Formula & System & Theory & Remark & Dopant solution energy (sources: corundum and H2O, sink: monoclinic ZrO2) [eV per Al] \\
\hline
free-standing (-111) slab of monoclinic (P21/c) ZrO2 with 6 cation layers & with 2 H2O taken up on each face, doped with 1 Al for Zr and 1 interstitial H per 44 Å² cell, dopants in the middle layers & r2SCAN+rVV10 & not checked against measurements & 1.050 \\